Simulation summary

crystal; space group; functional; resistivity at 300 K [μΩ cm]
Al1 C1 Nb1 Zr1; P-6m2; DFT-PBEsol; 37.1